First-principles data

compound, space group, method, result
Na5IrO6, "C2/m, No. 12", r2SCAN meta-GGA, mean atoms-in-molecules (AIM) charge on Na 0.87 e; mean atoms-in-molecules (AIM) charge on Ir 2.39 e; mean atoms-in-molecules (AIM) charge on O -1.12 e
LaAu2Ga2Sn, "P-3m1, No. 164", r2SCAN meta-GGA, mean atoms-in-molecules (AIM) charge on La 1.55 e; mean atoms-in-molecules (AIM) charge on Au -1.06 e; mean atoms-in-molecules (AIM) charge on Ga 0.12 e; mean atoms-in-molecules (AIM) charge on Sn 0.32 e
VFeNi2, P4/mmm, r2SCAN meta-GGA, mean atoms-in-molecules (AIM) charge on V 1.03 e; mean atoms-in-molecules (AIM) charge on Fe -0.01 e; mean atoms-in-molecules (AIM) charge on Ni -0.51 e
Ba6SnN2, "C2/c, No. 15", r2SCAN+rVV10, mean atoms-in-molecules (AIM) charge on Ba 0.96 e; mean atoms-in-molecules (AIM) charge on Sn -2.17 e; mean atoms-in-molecules (AIM) charge on N -1.79 e
C16H26B2N2O8, P1, r2SCAN+rVV10, mean atoms-in-molecules (AIM) charge on C 0.18 e; mean atoms-in-molecules (AIM) charge on H 0.22 e; mean atoms-in-molecules (AIM) charge on B 2.30 e; mean atoms-in-molecules (AIM) charge on O -1.37 e; mean atoms-in-molecules (AIM) charge on N -1.09 e
ScHf3N4, "Pm-3m, No. 221", r2SCAN meta-GGA, mean atoms-in-molecules (AIM) charge on Sc 1.75 e; mean atoms-in-molecules (AIM) charge on Hf 2.08 e; mean atoms-in-molecules (AIM) charge on N -2.00 e
A15 Nb3Al, "Pm-3n, No. 223", r2SCAN meta-GGA, mean atoms-in-molecules (AIM) charge on Nb 0.08 e; mean atoms-in-molecules (AIM) charge on Al -0.24 e
Pt3As2, Ibam, r2SCAN meta-GGA, mean atoms-in-molecules (AIM) charge on Pt -0.28 e; mean atoms-in-molecules (AIM) charge on As 0.42 e
GaAsO4, I41md, r2SCAN meta-GGA, mean atoms-in-molecules (AIM) charge on Ga 2.08 e; mean atoms-in-molecules (AIM) charge on As 2.87 e; mean atoms-in-molecules (AIM) charge on O -1.24 e
TlYSn2Br8, "P2/m, No. 10", r2SCAN+rVV10, mean atoms-in-molecules (AIM) charge on Tl 0.69 e; mean atoms-in-molecules (AIM) charge on Y 2.09 e; mean atoms-in-molecules (AIM) charge on Sn 1.23 e; mean atoms-in-molecules (AIM) charge on Br -0.66 e
AuIrI4, "C2/c, No. 15", r2SCAN+rVV10, mean atoms-in-molecules (AIM) charge on Au -0.01 e; mean atoms-in-molecules (AIM) charge on Ir 0.16 e; mean atoms-in-molecules (AIM) charge on I -0.04 e
Na3Tl3GeI8, "R-3m, No. 166", r2SCAN+rVV10, mean atoms-in-molecules (AIM) charge on Na 0.86 e; mean atoms-in-molecules (AIM) charge on Tl 0.60 e; mean atoms-in-molecules (AIM) charge on Ge 0.79 e; mean atoms-in-molecules (AIM) charge on I -0.65 e
CaGeSe2, "Pm, No. 6", r2SCAN+rVV10, mean atoms-in-molecules (AIM) charge on Ca 1.50 e; mean atoms-in-molecules (AIM) charge on Ge 0.68 e; mean atoms-in-molecules (AIM) charge on Se -1.09 e
Sr3Au2Al7, R-3m, r2SCAN meta-GGA, mean atoms-in-molecules (AIM) charge on Sr 1.27 e; mean atoms-in-molecules (AIM) charge on Au -2.23 e; mean atoms-in-molecules (AIM) charge on Al 0.09 e
Yb3SbIBr2, "P4/mmm, No. 123", r2SCAN+rVV10, mean atoms-in-molecules (AIM) charge on Yb 1.44 e; mean atoms-in-molecules (AIM) charge on Sb -1.87 e; mean atoms-in-molecules (AIM) charge on I -0.80 e; mean atoms-in-molecules (AIM) charge on Br -0.84 e
Y2CrTiO6, "P2_1/c, No. 14", r2SCAN+U, mean atoms-in-molecules (AIM) charge on Y 2.23 e; mean atoms-in-molecules (AIM) charge on Cr 1.85 e; mean atoms-in-molecules (AIM) charge on Ti 2.03 e; mean atoms-in-molecules (AIM) charge on O -1.39 e